First-principles data

When an interstitial metal atom, Ag, in a-SiN:H with hydrogen concentration of 20 at.% (net charge +2, mean of per-cell minimum-energy sites) is calculated with r2SCAN (remark: this method missed its lab check; the glass is a bond-switching model; charge or spin leaves the guest in some cells; the guest binds to a flaw of the glass in some cells), the distance from Ag to its nearest atom is 2.12 Å. When Ag_i at the interstitial-type Frank partial in cubic Si [Fd-3m] (Burgers vector 1/3⟨111⟩, line along ⟨110⟩, fault plane (111), core structure: 5/7 ring, with every atom fourfold, one defect per 15.4 Å of line) is calculated with r2SCAN, the distance from Ag to its nearest atom (at the core, charge +1) is 2.43 Å, the Löwdin charge of Ag (at the core, charge +1) is 0.70 e, the distance of its best site from the core's centre (charge +1) is 2.3 Å and the excess Voronoi volume of its best site in the clean core (charge +1) is 2.5 %.